compound  space group  system  method  result  experiment
TaPd7  C2/m, No. 12  -  DFT-r2SCAN  crystallographic density Dx 12.75 g/cc; decomposition energy ΔEd (compound minus competing phases) 25 meV per atom; E_coh 4.90 eV per atom; density of states at the Fermi level 0.54 per eV per atom  -
Nb7B6C3  Cmmm  (010) surface  DFT-r2SCAN  surface formation energy 1.9 J m⁻²  -
SmCoGa5  P4/mmm, No. 123  -  DFT-r2SCAN  enthalpy of formation -0.5 eV per atom  -
chalcopyrite CdGeP2  I-42d  -  r²SCAN+rVV10  crystallographic density Dx 4.62 g/cc; decomposition energy ΔEd (compound minus competing phases) -23 meV per atom; E_coh 3.28 eV per atom  density = 4.48 g/cm³ (chalcopyrite)
Mg6ZrS8  Fm-3m  -  r²SCAN, with faces that a learned potential relaxed and DFT didn't  formation energy of a 5 nm nanoparticle from MLIP-relaxed slabs (no DFT relaxation) -1.580 eV per atom  -
Ti3IrN  Imma, No. 74  -  DFT-PBEsol  compression modulus 217 GPa  -
Mg5Au4Zn4  I4/m, No. 87  -  DFT-r2SCAN  compression modulus 82 GPa  -
Tc2Al  I4/mmm, No. 139  (107) face  DFT-r2SCAN  work function φ 4.1 eV  -